DFT results

| compound | space group | system | functional | result |
|---|---|---|---|---|
| Ba4CaLaFe6O16 | P4/mmm | - | r²SCAN+U | theoretical density 5.98 g/cm^3; energy above the convex hull of competing phases 6 meV atom⁻¹ |
| copper germanate | P2/m | - | r²SCAN+U+rVV10 | heat of formation -1.41 eV/atom |
| Mo3Al2C | P4132 | (110) surface | RPBE | nitrogen adsorption energy calculated with the RPBE functional -0.95 eV |
| BiSiS3(0001) surface | R-3 | - | r²SCAN+rVV10 | IP 6.09 eV |